Calculated properties

compound  method  remark  reaction enthalpy at 298 K [kJ/mol]
gas-phase ligand-exchange reaction MoOF₄ + SiH(CH₃)₃ → MoH(O)F₃ + SiF(CH₃)₃  CCSD(T)//ωB97X-D3(BJ)  not checked against measurements  -46.9